Ba2 Mn2 O1 Sb2 (P6₃/mmc, #194); r²SCAN+rVV10; maximum magnetic moment on an individual atom: 3.67 μ_B; magnetization: 0.00 T; energy by which FM order is favored over the best competing order: -106 meV per magnetic atom
Li1 O4 V2 (P2/m, #10); r²SCAN; maximum magnetic moment on an individual atom: 1.27 μ_B; magnetization: 0.55 T; abs((N_↑ − N_↓)/(N_↑ + N_↓)) at E_F: 100 %; energy by which FM order is favored over the best competing order: 48 meV per magnetic atom
B2 Cr1 Ni1 O6 (P1, #1); r²SCAN+U; maximum magnetic moment on an individual atom: 1.83 μ_B; magnetization: 0.00 T; energy by which FM order is favored over the best competing order: -14 meV per magnetic atom
Au3 Ba8 Sr4 (P-3m1, #164); r²SCAN; maximum magnetic moment on an individual atom: 0.09 μ_B; magnetization: 0.03 T; abs((N_↑ − N_↓)/(N_↑ + N_↓)) at E_F: 3 %; energy by which FM order is favored over the best competing order: 39 meV per magnetic atom
Br1 I1 Ni1 (P6₃mc, #186); r²SCAN+rVV10; maximum magnetic moment on an individual atom: 1.46 μ_B; magnetization: 0.00 T; energy by which FM order is favored over the best competing order: -6 meV per magnetic atom
CuCrF6 (P2/c); r²SCAN+U; maximum magnetic moment on an individual atom: 2.22 μ_B; magnetization: 0.00 T; energy by which FM order is favored over the best competing order: -126 meV per magnetic atom
Cr1 O1 Se2 Y1 (C2/m, #12); r²SCAN (remark: the magnetic order is undecided); maximum magnetic moment on an individual atom: 2.88 μ_B; magnetization: 0.00 T; abs((N_↑ − N_↓)/(N_↑ + N_↓)) at E_F: 0.0 %; energy by which FM order is favored over the best competing order: -1 meV per magnetic atom
Na2Ba2V3F12 (P-3); r²SCAN+U; maximum magnetic moment on an individual atom: 2.24 μ_B; magnetization: 0.00 T; energy by which FM order is favored over the best competing order: -99.4 meV per magnetic atom
Be1 Mn3 Si2 V3 (P-62m, #189); r²SCAN; maximum magnetic moment on an individual atom: 2.92 μ_B; magnetization: 0.00 T; abs((N_↑ − N_↓)/(N_↑ + N_↓)) at E_F: 0.0 %
GdCuAl (P-62m); r²SCAN; maximum magnetic moment on an individual atom: 7.19 μ_B; magnetization: 1.55 T; abs((N_↑ − N_↓)/(N_↑ + N_↓)) at E_F: 4 % [measured: saturation moment per atom 2.33 μB (Fe2P type, printed per rare-earth atom)]
NiF3 (R-3); HSE; maximum magnetic moment on an individual atom: 1.74 μ_B; magnetization: 0.26 T; energy by which FM order is favored over the best competing order: 4 meV per magnetic atom
Na2CrNbO4 (P63/mmc); r²SCAN; maximum magnetic moment on an individual atom: 2.41 μ_B; magnetization: 0.00 T; energy by which FM order is favored over the best competing order: -33 meV per magnetic atom
Ag1 Co1 K1 Te2 (Cccm, #66); r²SCAN+rVV10; maximum magnetic moment on an individual atom: 2.19 μ_B; magnetization: 0.00 T; energy by which FM order is favored over the best competing order: -145 meV per magnetic atom
Cs1 Gd1 Mo2 O8 (P-3m1, #164); GGA-PBE; maximum magnetic moment on an individual atom: 6.80 μ_B; magnetization: 0.00 T; energy by which FM order is favored over the best competing order: 0.0 meV per magnetic atom
Li1 Mo1 O7 P2 (C2, #5); r²SCAN+U; maximum magnetic moment on an individual atom: 1.76 μ_B; magnetization: 0.00 T; energy by which FM order is favored over the best competing order: -1.1 meV per magnetic atom
Tl3 Zr5 (I4/mcm, #140); r²SCAN; maximum magnetic moment on an individual atom: 0.47 μ_B; magnetization: 0.18 T; abs((N_↑ − N_↓)/(N_↑ + N_↓)) at E_F: 2 %; energy by which FM order is favored over the best competing order: 12 meV per magnetic atom